Simulation summary

crystal; symmetry; case; theory; result
AlSiO3; P-31m; +1.5% biaxial strain in the (0001) plane, other dimensions held; HSE06 hybrid DFT; "mean nearest-neighbor separation 1.719 angstrom; minimum first-shell distance around O 1.671 angstrom; maximum first-shell O–neighbour separation r_max 1.671 angstrom"
monoclinic Al1 Br1 S1; No. 11; -; rev-vdW-DF2; theoretical minimum direct band gap 2.942 eV